rev-vdW-DF2 gives Al1 Ga1 In4 Se4 Te2 [Cm] an energy of mixing from In2GaTeSe2 and In2AlTeSe2 in the Cm structure of 6.508 meV/atom.